Compound & Symmetry & System & Functional & Remark & Result & experiment \\
\hline
cubic GaP & F-43m & in the InP lattice & PBE & - & bulk elastic modulus 19 GPa & unstrained GaP (cubic, F-43m): bulk modulus 89 GPa \\
rhombohedral Cs6OBr4 & R-3c & biaxially strained by -1.5% in the (10-10) plane & PBEsol & - & strain energy Es 1.547 meV atom⁻¹; average in-plane normal stress (+ tensile, − compressive) -0.374 GPa & - \\
BaTiSi3O9 & P-6c2 & -1% biaxial strain in the (10-10) plane & r2SCAN & - & lattice constant c 9.710 Å; ρ_calc 3.695 g cm⁻³; average nearest-neighbour interatomic distance 1.717 Å; shortest Ba–neighbor distance in the first coordination shell 2.740 Å; distance from Ba to its farthest first-shell neighbor 2.765 Å; strain along the (10-10) plane normal 0.781 % & unstrained BaTiSi3O9 (P-6c2): a = 6.61, c = 9.73 Å; unstrained BaTiSi3O9 (benitoite, P-6c2): density 3.67 g/cm³ (single crystal, natural gem, given as specific gravity) \\
FeS & - & 2D sheet & HSEsol & - & calculated band-gap energy 0.00 eV & - \\
SnO & - & sheet & PBE & - & ionisation energy 5.39 eV & - \\
Y2Si2O7 & P21/m & +2% uniaxial strain along [100] & HSE06@PBE & - & calculated band-gap energy 7.04 eV & - \\
delta′-NbN & P63/mmc & - & PBE+rVV10L & doubtful & average vF 4.579 10⁵ m/s & - \\
GeSiO4 & F-43m & on the lattice of SnSiO4 & r2SCAN & doubtful & hole effective mass mh* harmonically averaged over directions 1.865 m0 & - \\